Calculations on aluminum atoms randomly occupying molybdenum lattice sites in Al$_{8}$Mo$_{3}$ in C2/m, #12 (6.1 defects per 100 lattice sites, i.e. 22% of the Mo sublattice) with PBEsol yield a root mean square deviation (RMSD) of atomic positions from the lattice sites of 0.15 Å and a largest principal strain against the perfect crystal at equal volume (in any cell, uncertain by up to 2 points) of 2.3 %.
Calculations on aluminum atoms randomly occupying iridium lattice sites in IrAl in Pm$\bar{3}$m, #221 (6.1 defects per 100 lattice sites, i.e. 12% of the Ir sublattice) with PBEsol yield a root mean square deviation (RMSD) of atomic positions from the lattice sites of 0.06 Å and a largest principal strain against the perfect crystal at equal volume (in any cell, uncertain by up to 2 points) of 0.6 %.
With PBEsol, we obtain for scandium atoms randomly occupying aluminum lattice sites in ScAl in Pm$\bar{3}$m, #221 (6.1 defects per 100 lattice sites, i.e. 12% of the Al sublattice) a root mean square deviation (RMSD) of atomic positions from the lattice sites of 0.12 Å and a largest principal strain against the perfect crystal at equal volume (in any cell, uncertain by up to 2 points) of 0.7 %.
Calculations on randomly distributed O interstitials in WSi$_{2}$ in I4/mmm, #139 (defect-to-lattice-site ratio 12.2:100) with PBEsol yield a root mean square deviation (RMSD) of atomic positions from the lattice sites of 0.24 Å, a largest principal strain against the perfect crystal at equal volume (in any cell, uncertain by up to 2 points) of 2.6 %, an average interstitial–Si coordination number of 2.2 and an average interstitial–W coordination number of 1.9.